Computed values

formula & space group & theory & result \\
\hline
RbSbSiO5 & Pna21 & r2SCAN, static, by perturbation theory & powder d$_{eff}$ in the static limit 0.07 pm/V; static-limit second-order nonlinear coefficient d for identical polarisations at the optimum orientation 0.11 pm/V \\
Zn$_{2}$Ga$_{10}$SiAs$_{2}$Te$_{13}$ & P1, triclinic & r2SCAN, static, by perturbation theory & powder d$_{eff}$ in the static limit 54.54 pm/V; static SHG d$_{max}$ (parallel polarizations) 88.19 pm/V \\
GeNb$_{9}$O$_{9}$Cl$_{20}$F & Cm, monoclinic & r2SCAN, static, by perturbation theory & powder d$_{eff}$ in the static limit 50.41 pm/V; static SHG d$_{max}$ (parallel polarizations) 116.76 pm/V \\